DFT results

Formula  Space group  System  Functional  Largest spin moment on one atom [μB]  Energy relative to the unstrained cell [meV/atom]  Uniaxial stress, positive in tension [GPa]
TiVO4  P21/m  -1% uniaxial strain along [010]  DFT (PBEsol)  0.649  0.426  -0.732